Computed values

r2SCAN meta-GGA gives LuTa3Re3Os (32-51) (R-3m) a specific surface energy of 3.2 J/m^2. r2SCAN meta-GGA gives Co2Rh (010) (Cmcm) a specific surface energy of 2.1 J/m^2. r2SCAN meta-GGA predicts that the (10-1) surface of ScHfTaNbC4 (P2/m) has a specific surface energy of 1.7 J/m^2. r2SCAN meta-GGA predicts that the (11-20) surface of CuAl31As31At (R3m) has a specific surface energy of 0.8 J/m^2. r2SCAN meta-GGA predicts that zinc peroxide (101) (Pnnm) has a specific surface energy of 0.7 J/m^2. r²SCAN+rVV10 predicts that the (331) surface of ZrPtSn (F-43m) (remark: may be polar) has a specific surface energy of 2.2 J/m^2. r2SCAN meta-GGA predicts that Zr3Sn2C2 (0001) (R-3m) has a specific surface energy of 0.7 J/m^2. r2SCAN meta-GGA predicts that Li12Mg5Zn4S15 (103) (Imm2) (remark: may be polar) has a specific surface energy of 0.6 J/m^2. r2SCAN meta-GGA gives ScNbFeAl3 (01-12) (R-3m) a specific surface energy of 1.8 J/m^2. r2SCAN meta-GGA gives Ta5Mo2C5 (001) (I4/mmm) a specific surface energy of 1.8 J/m^2. r²SCAN+rVV10 predicts that Cs2Cu3Au3S4 (01-11) (P-3m1) (remark: may be polar) has a specific surface energy of 0.5 J/m^2. r2SCAN meta-GGA predicts that CaNd3Ru4O12 (120) (Pm) has a specific surface energy of 1.5 J/m^2. r²SCAN+rVV10 gives the (100) surface of NaLi3TiTeSe3 (Pnma) a specific surface energy of 0.3 J/m^2. r2SCAN meta-GGA predicts that Ti2WAl (210) (Fm-3m) has a specific surface energy of 2.5 J/m^2. r2SCAN meta-GGA gives Ti5CoSb2 (210) (I4/mcm) a specific surface energy of 1.5 J/m^2. r²SCAN+rVV10 predicts that Na2HgSe2 (20-1) (C2/m) has a specific surface energy of 0.3 J/m^2. r2SCAN meta-GGA gives AlBN2 (320) (Pna2_1) a specific surface energy of 1.7 J/m^2. r2SCAN meta-GGA predicts that BiAuTe (100) (P2_13) has a specific surface energy of 0.3 J/m^2. r2SCAN meta-GGA predicts that SrCa(O2)(OH)2 (001) (P2_1/m) has a specific surface energy of 0.1 J/m^2. r2SCAN meta-GGA predicts that NiCuGe2 (110) (Pmma) (no spin) has a specific surface energy of 1.1 J/m^2. r2SCAN meta-GGA gives the (210) surface of Hf5Pt2In4 (Pnma) a specific surface energy of 1.6 J/m^2. r2SCAN meta-GGA predicts that SrRuSn2 (170) (Cmcm) has a specific surface energy of 0.8 J/m^2. r²SCAN+rVV10 gives Ba5Ge2N6 (11-1) (C2/m) a specific surface energy of 0.5 J/m^2. r²SCAN+rVV10 predicts that yttrium oxysulfate (101) (C2/c) has a specific surface energy of 1.0 J/m^2. r2SCAN meta-GGA predicts that the (311) surface of ZrMnNi4 (F-43m) has a specific surface energy of 2.3 J/m^2. GGA-PBEsol predicts that YHf3N5 (001) (Cmcm) has a specific surface energy of 1.7 J/m^2. r2SCAN meta-GGA predicts that mercury(II) molybdate (010) (C2/c) has a specific surface energy of 0.4 J/m^2. r2SCAN meta-GGA predicts that In2GaBAs4 (110) (I-4) has a specific surface energy of 0.7 J/m^2. DFT-LDA gives Y4Hf5N10 (10-2) (P2/m) a specific surface energy of 1.6 J/m^2. r2SCAN meta-GGA gives the (011) surface of Sr2Sc2O5 (Ima2) (remark: may be polar) a specific surface energy of 1.3 J/m^2. r2SCAN meta-GGA predicts that Be2GeCN4 (102) (I-4) (remark: may be polar) has a specific surface energy of 2.0 J/m^2. r2SCAN meta-GGA predicts that Nb6O (-111) (P-1) has a specific surface energy of 2.4 J/m^2.